Calculations on orthorhombic PtAuCuZn intermetallic (space group Pmmm) with rev-vdW-DF2 yield an E_f of -0.29 eV per atom.